Simulation summary

At the HSE06+BSE level, elpasolite Cs₂KAlF₆ shows a binding energy of the lowest direct exciton of 1.326 eV and a refractive index at 589 nm with excitons of 1.550.